Computed values

1. amorphous In-Ga-Zn oxide (In:Ga:Zn = 2:1:2), O atom (neighbours Ga at 1.87 Å (which has 4 O), In at 2.08 Å (5 O), In at 2.19 Å (6 O); 3.76 Å from the defect) at an O vacancy (charge 0; the missing O was bonded to 2 In, 1 Ga and 1 Zn; nearest metals Zn at 1.5 Å, Ga at 1.6 Å, In at 2.7 Å, In at 2.7 Å and Zn at 3.2 Å), 1 eV broadening, energy scale calibrated to ZnO's measured peak: r2SCAN with a full core hole (remark: such values missed their lab check; a learned potential made the glass) O K-edge XANES onset energy at σ = 0.25 Mb 531.65 eV, spectral centroid Ec of the oxygen K-edge absorption in the range 528 to 548 eV 538.36 eV, photon energy of the 1st of 3 absorption maxima at the oxygen K edge 533.8 eV, O K-edge NEXAFS peak energy (2nd peak out of 3) 537.7 eV, photon energy at the 3rd of 3 O K-edge absorption maxima 546.4 eV
2. gaseous GaMe3(thf), name: trimethyl(tetrahydrofuran)gallium: binary-encounter-Bethe (BEB) theory on G0W0 levels//ωB97X-D3(BJ) (remark: this method missed its lab check) peak total electron-impact ionisation cross-section 25.9 Å²
3. HfSiO4 (I41/amd), Sc on Hf's site, charge 0, spin 1/2, about C1 symmetry, nucleus: O with 1 Si at 1.67 Å, 1 Hf at 2.16 Å and 1 Sc at 2.71 Å, with the most spin: DD-PBE0 on HSE06 geometries (remark: a lower, rearranged state exists) ¹⁷O A_iso -50.4 MHz, A_dip(¹⁷O) (A∥ = A_iso + 2A_dip) -108 MHz, ¹⁷O NQCC -12.0 MHz, ∫(ρ↑ − ρ↓) dV over the atom's Voronoi cell 0.689 electrons
4. initially clean amorphous InGaZnO4 in which O is replaced by 2 F, 7.7 per square nanometre, recoil ejection of ZnF from the surface, kick along the outward normal to the group ZnF as a whole with ligands that it shared with its neighbours, which has 1 Zn-O, 3 Zn-F and 1 F-Ga bonds to the surface and whose Zn lies 1.01 Å below the highest atom, 1.16 nm² cell at 0 K, one trajectory after a recoil of 7.113 eV, the departing fragment being the kicked atoms with any ligands that hung on them, less any that have broken away: r2SCAN molecular dynamics (remark: may be off, as the trajectory didn't conserve energy well; a learned potential made the glass) vertical rise of the escaping fragment at 147.83 fs 3.53 Å, vertical rise of the escaping fragment at 188.89 fs 4.04 Å, vertical rise of the escaping fragment at 227.89 fs 4.54 Å
5. TiBr adsorbed on the Al-terminated (110) face of Al3Ti after preadsorption of 5.7 Al(CH3) species per nm², 1.4 nm² cell: RPBE//rev-vdW-DF2 (remark: the same calculation in rev-vdW-DF2 missed its lab check on clean surfaces; the layer rearranges into a lower form than its reference; the program warned about an electronic state; the search may have missed a lower arrangement of the layer) coverage-induced change in adsorption energy from the clean surface (positive if weaker) -0.14 eV
6. surface-bound N atom on a slab of Ti5Si3(0001) with Si and Ti in the top layer, 2.1 N atoms/nm², most stable site: r2SCAN+rVV10 on rescaled rev-vdW-DF2 geometries (remark: the same calculation in rev-vdW-DF2 missed its lab check on pure metals; the slab may have a lower magnetic state) N adsorbate formation energy relative to NH3(g) less 3/2 H2(g) (negative means exothermic) -1.70 eV
7. dissociation of adsorbed CH2NH into adsorbed CH2 and NH on the Al-terminated Ni2Al3(10-11) surface: optB88-vdW//rev-vdW-DF2 (remark: not checked against measurements) ΔE of reaction with adsorbates at infinite separation -0.88 eV
8. bare bixbyite In2O3(111), recoil ejection of O from the surface, kick 25° from the outward normal at a random open azimuth to the O atom, which has 3 O-In bonds to the surface and is outermost, 1.78 nm² cell at 0 K: r²SCAN average O-In bond length to the surface before the kick 2.14 Å, q(O) of the kicked atom (Bader partitioning, before recoil) -1.22 e, mean partial charge from Bader analysis on the indium attached to it before momentum transfer 1.90 e
9. hydroxylated monoclinic HfO2(-111), with 2.3 terminal OH and 2.3 bridging OH per nm², O atom (in C6H15O3Ti; bonded to C and Ti) of the adsorbed product of the step O-Ti(OiPr)3* + H2O → O-Ti(OH)(OiPr)2* + iPrOH (earlier: Ti(OiPr)4 binds at O-H and loses OiPr as iPrOH), coverage 0.76 per nm²: r2SCAN+rVV10 (remark: the product may have lower forms) internuclear distance of the oxygen-carbon bond 1.41 Å, internuclear distance of the oxygen-titanium bond 1.80 Å, height above the topmost non-hydrogen atom of the adsorbate-free surface 2.4 Å
10. clean α-Al2O3(1-102) surface, etch step *OH + *OH → *O + H2O(g) (H2O forming from OH and a neighbouring OH; once the site has reacted with 2 HBr), 1.22 nm² cell: RPBE//r2SCAN+rVV10 (remark: not checked against measurements; a higher saddle may lie on the way; includes a rearrangement after desorption; the initial surface may have a lower form) largest forward energy span between any two states of the reaction profile, including desorption 2.19 eV
11. amorphous indium gallium oxide with an atomic In:Ga ratio of 1:5, Ga atom (bonded to 5 O; 3.95 Å from the defect) (the lower in coupling of 2 such) at an O vacancy holding one H (charge -1; as H on metal; the missing O was bonded to 3 Ga; nearest metals Ga at 1.8 Å, Ga at 1.8 Å, Ga at 2.6 Å, Ga at 3.4 Å and Ga at 3.5 Å): HSE06 on r2SCAN geometries (remark: such values missed their lab check; a learned potential made the glass; metals trap two of the electrons, and in HSE06 such forms are almost never as stable as charge +1; includes a lasting rearrangement of the glass) ⁷¹Ga quadrupolar coupling constant C_Q -14.4 MHz
12. α-Ga2O3 (R-3c) with Hf/(Hf+Ga) = 3.12% (1.3×10²¹ cm⁻³), periodic array of neutral dopants, at the undoped r2SCAN lattice, no spin-orbit coupling: TASK on r2SCAN geometries (remark: not checked against measurements) Fermi energy measured from the bottom of the conduction band 1.176 eV
13. glassy SnO2, reaction Sn-O + HCl → Sn-Cl + H-O of one molecule with one Sn-O bond, lowest found in a search over such bonds: rev-vdW-DF2 on r2SCAN+rVV10 geometries (remark: the same calculation in r2SCAN+rVV10 missed its lab check on reaction energies; a learned potential made the glass; the search is unsure in glasses with a metal; the attacked bond doesn't fully break) overall reaction energy from the free gas molecule and guest-free glass to the product (negative if downhill) -0.05 eV
14. bulk BP (F-43m) in which Te substitutes for 3.12% of the P (N_Te = 1.3×10²¹ cm⁻³), periodic array of neutral dopants, at the undoped r2SCAN lattice, no spin-orbit coupling: LAK on r2SCAN geometries (remark: not checked against measurements) n/ND 1
15. a shorted capacitor of tetragonal (P4mm) PbTiO3 (001) between Ni-ended NiAl(001) electrodes, 16 cation planes thick, ending in TiO2 below and PbO above, CsCl-type NiAl strained to fit the film, abrupt single-domain model, at the bottom electrode: PBEsol with a finer k-mesh on r2SCAN+rVV10 geometries (remark: the same calculation in r2SCAN+rVV10 missed its lab check; carriers spilled into the film in r2SCAN+rVV10, so barriers and fields reflect a pinned band edge, not the interface; includes any change in the interface's bonding) n-type SBH difference between polarization states (away from minus toward the electrode) 1.23 eV
16. the second transition state in the aqueous cleavage of the Si-O bond of Si(OH)3-OPO(OH)2 (a cluster model of phosphosilicate glass) by acid hydrolysis with H3O⁺, 3 further explicit waters, etchant at 1 mol/L, associative path; at this point: H transfer: B3LYP-D4/C-PCM abs(ν_imag) 352 cm⁻¹
17. gaseous TaCl4(OAc), name: (acetato)tetrachlorotantalum: G0W0@ωB97X-D3(BJ)//ωB97X-D3(BJ) (remark: not checked against measurements) binding energy of occupied level 13, counted from the highest, with levels of like energy grouped 14.2 eV, binding energy of occupied level 14, counted from the highest, with levels of like energy grouped 14.7 eV, binding energy of occupied level 15, counted from the highest, with levels of like energy grouped 15.1 eV, binding energy of occupied level 16, counted from the highest, with levels of like energy grouped 15.5 eV, binding energy of occupied level 17, counted from the highest, with levels of like energy grouped 17.2 eV, binding energy of occupied level 18, counted from the highest, with levels of like energy grouped 17.5 eV
18. breakdown of CH3C(C)CH already adsorbed on Al/Co-terminated CoAl(110) into CH3CCH* and adsorbed C: harmonic transition-state theory on optB88-vdW//rev-vdW-DF2 (remark: the same calculation in rev-vdW-DF2 missed its lab check on barriers) lg(k_rev/s⁻¹) at 300 °C, site-normalised, unit coverages 1.1
19. OH adsorbed on the (111) face of rhodium with an existing adlayer of 1.9 EtCp/nm², 1.57 nm² cell: optB88-vdW//rev-vdW-DF2 (remark: the same calculation in rev-vdW-DF2 missed its lab check on clean surfaces; the clean surface's cell may differ in width) coverage-induced change in adsorption energy from the clean surface (positive if weaker) -0.04 eV
20. HfZrO4 (#7), nitrogen interstitial (N_i), net spin 0 μB at charge +3 and 1 μB at charge +2, in a metastable form at charge +3: DD-r2SCAN (remark: the host also self-traps holes; such values missed their lab check) vertical hole photoionization energy of the defect in charge state +3 2.79 eV
21. Si/Ti-terminated TiSi(210) with one outermost Si atom replaced by Zn, axes b < c < a: r2SCAN+rVV10 on rescaled rev-vdW-DF2 geometries (remark: the same calculation in rev-vdW-DF2 missed its lab check on pure metals) substitution energy E_sub (Zn on the Si site, elemental solid reference states) 1.66 eV, E_segr from a like site at 5.0 Å depth to this site (negative if exothermic) 0.48 eV
22. gas-phase dissociative electron attachment e⁻ + SiMe3(hfac) → SiMe2(hfac) + CH3⁻, hfac: hexafluoroacetylacetonato: B2GP-PLYP-D3(BJ)//ωB97X-D3(BJ) (remark: not checked against measurements) 0 K thermochemical limit for the reaction 1.57 eV
23. gas-phase protolysis PtH2(MeCp)(CH3) + H2 → PtH3(MeCp) + CH4: PBE0-D3(BJ)//ωB97X-D3(BJ) (remark: the same calculation in ωB97M-V missed its lab check on transition metals' reaction enthalpies) ΔHr(T = 298 K) -81.6 kJ/mol
24. polar orthorhombic (Pca21) HfO2 with La on 6.25% of the cation sites and Nb on 6.25% of the cation sites, (001) film at 0% biaxial strain, one quasi-random Hf28La2Nb2O64 cell, uniform polarization reversal with oxygen crossing the cation planes, through Pbcm: HSE06 on r2SCAN+rVV10 geometries calculated band gap (at the transition state) 4.65 eV
25. cubic Nb3Al (#223), unsupported (111) film with a thickness of 0.49 nm, made, 7 atomic layers, both faces Al-terminated, 300 K, current along [10-1]: PBEsol + non-self-consistent spin-orbit coupling on rescaled r2SCAN geometries (remark: not checked against measurements; very sensitive to the Fermi level) ballistic conductance per unit width at E − EF = -0.2 eV 3.90 G₀/nm, ballistic conductance per unit width at E − EF = -0.1 eV 4.12 G₀/nm, ballistic conductance per unit width at E − EF = +0.1 eV 2.16 G₀/nm, ballistic conductance per unit width at E − EF = +0.2 eV 2.49 G₀/nm
26. amorphous In-Ga-Zn oxide (In:Ga:Zn = 5:1:3), Ga atom (with a share of the trapped electrons; neighbours O at 1.95, 1.98, 2.05 and 2.15 Å; nearest metal Zn at 2.75 Å; 1.56 Å from the defect) at an O vacancy with one H 3.0 Å away (charge -1; as H on metal; the missing O was bonded to 1 Ga and 2 Zn; the metals nearest to the vacant site are Ga at 1.6 Å, Zn at 1.7 Å, Zn at 2.0 Å, Zn at 3.0 Å and Zn at 3.2 Å): r2SCAN ΔSCF (remark: not checked against measurements; a learned potential made the glass; it may ionize in a larger cell; metals trap two of the electrons, and in HSE06 such forms are almost never as stable as charge +1; without the cell's charged background, about 0.2 eV higher per unit of positive charge) XPS chemical shift ΔEb of the Ga 2p level relative to its mean in the defect-free film -0.16 eV
27. amorphous indium gallium oxide with an atomic In:Ga ratio of 2:1, O atom (neighbours Ga at 1.96 Å (which has 5 O), In at 2.11 Å (5 O), In at 2.19 Å (5 O); 2.8 Å from the defect) at an O vacancy holding one H (charge +1; as H on metal; the missing O was bonded to 2 In and 1 Ga; nearest metals Ga at 1.9 Å, In at 2.1 Å, In at 2.4 Å, Ga at 3.0 Å and In at 3.1 Å): LAK ΔSCF on r2SCAN geometries (remark: not checked against measurements; a learned potential made the glass; without the cell's charged background, about 0.2 eV higher per unit of positive charge) XPS chemical shift ΔEb of the O 1s level relative to its mean in the defect-free film -0.30 eV
28. amorphous indium gallium oxide with an atomic In:Ga ratio of 1:1, In atom (bonded to 4 O; to 5 O without the defect; 2.47 Å from the defect) at an O vacancy (charge +2; the missing O was bonded to 1 In and 2 Ga; nearest metals Ga at 2.2 Å, Ga at 2.3 Å, In at 2.5 Å, Ga at 2.8 Å and Ga at 3.6 Å): LAK on r2SCAN geometries (remark: such values missed their lab check, which had only other elements; a learned potential made the glass) nuclear quadrupole interaction constant C_Q(¹¹⁵In) -143 MHz
29. amorphous gallium zinc oxide with an atomic Ga:Zn ratio of 1:1, Ga atom (neighbours O at 1.80, 1.88, 1.88 and 1.88 Å; nearest metal Zn at 2.96 Å), defect-free, quenched sample 7: r²SCAN (remark: not checked against measurements; a learned potential made the glass) initial-state Ga 1s core-level binding energy shift relative to the Ga average in the defect-free film -0.13 eV
30. Si(100)-2×1 with the dangling bond of every dimer atom saturated by one Cl, etch step Cl2(g) → Cl (held as an anion, near the surface but with no covalent bond to it) + Cl (on the site's own Si and its neighbour Si), with the surface's Si-Si parted (the first reaction of Cl2 near the Si-Ge back bond of (*Ge)(*Si)(*SiCl)SiCl; Ge in place of one of the site's Si neighbours), 1.18 nm² cell: r2SCAN+rVV10 (remark: its k-points omit Γ, so the gap may be too wide) E_HOMO (slab, before reaction, vs. vacuum) -6.18 eV, lowest unoccupied orbital energy of the initial slab on the absolute vacuum scale -4.68 eV
31. bare (-111) surface of monoclinic ZrO2, C atom (bonded to N and 2 C; one of 2 alike) of intact adsorbed benzotriazole, coverage 0.75 per nm²: PBEsol ΔSCF on r2SCAN+rVV10 geometries (remark: its lab check passed, but had no case like this) C 1s BE (vs. E_vac of the adsorbate-free surface, one-point calibration to experiment) 291.79 eV
32. non-crystalline Ga2O3, O atom (bonded to 3 Ga; 2.74 Å from the defect) (the higher in coupling of 2 such) at interstitial H (charge -1; as H on metal; nearest metals Ga at 1.6 Å, Ga at 1.8 Å, Ga at 2.8 Å, Ga at 2.8 Å and Ga at 3.0 Å): HSE06 on r2SCAN geometries (remark: such values missed their lab check; a learned potential made the glass; usually not the lowest form at this charge; includes a lasting rearrangement of the glass) ¹⁷O QCC (C_Q) 6.31 MHz